Computed values

r²SCAN gives In$_{7}$Pt$_{2}$Y (space group I4/mmm, no. 139) a mean Bader atomic volume of yttrium of 16.9 Å³, a mean Bader atomic volume of platinum of 25.5 Å³ and a mean Bader atomic volume of indium of 22.9 Å³.

r²SCAN gives Al$_{2}$GaMgPd$_{4}$ (space group R$\bar{3}$m, no. 166) a calculated band gap of 0.00 eV.

r2SCAN+U gives CsO$_{8}$P$_{2}$Pu (space group P$\bar{3}$, no. 147) a mean atomic volume of 17.4 Å3/atom.

r²SCAN predicts that CoIr$_{3}$ (space group P4/mmm, no. 123) has an unscreened Drude plasma energy of 7.44 eV, a lowest principal unscreened plasma frequency of 6.60 eV, a −Re(ε)/Im(ε) at a wavelength of 633 nm of 0.63, a solar absorptance at zero transmittance of 23 %, a visible light transmission (VLT) through a 10 nm film of 10 % and a hyperbolic bandwidth of 0.00 eV.

r²SCAN predicts that Al$_{6}$Ni$_{5}$Ru (space group Cmmm, no. 65) has a nickel 3d density of states at the Fermi energy per eV per nickel atom of 0.52, a ruthenium 4d density of states at the Fermi energy per eV per ruthenium atom of 0.71 and an aluminum 3p density of states at the Fermi energy per eV per aluminum atom of 0.23.

r²SCAN gives AlN$_{3}$Ti$_{4}$ (space group P6$_{3}$/mmc, no. 194) an intraband plasma frequency of 1.70 eV, a v$_{F}$,rms of 2.99 ×10⁵ m/s, a ρ$_{0}$ × λ of 53.9 ×10⁻¹⁶ Ω m², a plasma frequency along the direction where it is lowest of 1.66 eV, an ω$_{p}$,max of 1.78 eV and a ρλ along the most favorable axis of 51.0 ×10⁻¹⁶ Ω m².

r2SCAN+rVV10 predicts that CeCsP$_{2}$S$_{6}$ (space group P2$_{1}$/c, no. 14) has a closest P–S contact distance of 2.00 Å, a closest Ce–S contact distance of 2.97 Å and a closest Cs–S contact distance of 3.46 Å.

r²SCAN predicts that Ba$_{2}$BiIrO$_{6}$ (space group Fm$\bar{3}$m, no. 225) has a main component V$_{zz}$ of the EFG tensor at Ba of 0.00 ×10²¹ V/m², a main component V$_{zz}$ of the EFG tensor at Bi of 0.00 ×10²¹ V/m², a main component V$_{zz}$ of the EFG tensor at Ir of 0.00 ×10²¹ V/m², a main component V$_{zz}$ of the EFG tensor at O of 9.11 ×10²¹ V/m², an EFG asymmetry parameter η at the O site of 0.00 and an O quadrupolar coupling constant C$_{Q}$ (absolute value) of 5.64 MHz.

r²SCAN predicts that Ba$_{2}$LaNbO$_{6}$ (space group I4/m, no. 87) has a number of 4d electrons per niobium atom in filled states of 2.5, a centre of gravity of the occupied Nb 4d states with respect to the top of the valence band of -3.02 eV, a number of 2p electrons per oxygen atom in filled states of 5.0 and a centre of gravity of the occupied O 2p states with respect to the top of the valence band of -1.49 eV.

r²SCAN gives Fe4CuAl5 (space group P4/mmm) a shear modulus μ of 91.1 GPa, a Young modulus of 219 GPa, a Poisson's ratio (μ) of 0.20, a mass density of 5.66 g cm⁻³, an inverse volume compressibility of 122 GPa and a universal anisotropy index A^U of 0.94.

r2SCAN+U predicts that Ca$_{2}$K$_{3}$MoO$_{6}$ (space group C2/m, no. 12) has a Mo quadrupolar coupling constant C$_{Q}$ (absolute value) of 3.11 MHz and a maximum molybdenum nuclear quadrupole resonance (NQR) frequency of 0.926 MHz.

r²SCAN gives Fe$_{4}$GeNi$_{2}$Si (space group P$\bar{4}$m2, no. 115) a R(450 nm) of 49 %, a R(550 nm) of 51 %, a R(633 nm) of 54 % and a R(650 nm) of 54 %.

r2SCAN+rVV10 predicts that FLa$_{6}$NSn$_{2}$ (space group Fm$\bar{3}$m, no. 225) has an unscreened Drude plasma energy of 4.29 eV, a position of the lowest plasmon resonance of 9.34 eV, a −Re(ε)/Im(ε) at a wavelength of 633 nm of 0.06, a solar absorptance at zero transmittance of 45 %, a visible light transmission (VLT) through a 10 nm film of 33 % and a mean imaginary dielectric constant ε₂ due to interband transitions at wavelengths of 800 to 2500 nm of 19.

r2SCAN+rVV10 predicts that zinc telluride (ZnTe) (space group Cmcm, no. 63) has a mean Bader atomic volume of zinc of 15.1 Å³ and a mean Bader atomic volume of tellurium of 33.5 Å³.

r²SCAN predicts that Au$_{5}$BiSr$_{6}$ (space group Cmmm, no. 65) has a ρλ along the worst axis of 30.7 ×10⁻¹⁶ Ω m².

r²SCAN gives Mg$_{4}$Pd$_{7}$Si$_{6}$ (space group Im$\bar{3}$m, no. 229) a volume-normalised absorption cross-section of a small spherical particle in water over 400–700 nm of 15 μm²/μm³ and a volume-normalised absorption cross-section of a small spherical particle in water over 700–1350 nm of 3.0 μm²/μm³.

r²SCAN gives Ge$_{4}$P$_{4}$Rh (space group P1, no. 1) an interband ε$_{2}$ at 3 eV of 16 and an interband ε$_{2}$ at 5 eV of 15.

r2SCAN+rVV10 shifted to the HSE06 gap predicts that Bi$_{2}$S$_{6}$ScTl$_{3}$ (space group C2/m, no. 12) has a refractive index at 589 nm normal to the ab plane of 3.88, a refractive index along the b axis at 589 nm of 3.91 and an index of refraction along a at a wavelength of 589 nm of 3.92.

r²SCAN predicts that CrRhPdPt (space group P4mm) has a mean atomic volume of 14.2 Å3/atom.

r²SCAN gives CrF$_{2}$InSe (space group P4/mmm, no. 123) a R(450 nm) of 15 %, a R(550 nm) of 35 %, a R(633 nm) of 52 % and a R(650 nm) of 55 %.

r²SCAN gives Ir$_{3}$TaY$_{2}$ (space group P6$_{3}$/mmc, no. 194) a N(E$_{F}$) with SOC of 0.66 per eV per atom and a cohesive energy E$_{c}$ including the spin-orbit interaction of 6.72 eV/atom.

r²SCAN gives tetragonal PrCeO₂Te (space group I4mm, No. 107) a m* of holes parallel to the (001) plane of 33 m_e and a hole eff. mass (c direction) of 18 m_e.

r2SCAN+rVV10 predicts that Co(ClO4)2 (space group R-3) has an energy above hull (E$_{hull}$) of 195 meV/atom, a cohesive energy (E$_{coh}$) of 2.96 eV/atom and a mass density of 3.11 g cm⁻³. When Co(ClO4)2 (R-3m) is measured, the density is 2.95 g/cm³.

HSE gives CeSbN (space group P4/nmm) a calculated band gap of 0.00 eV.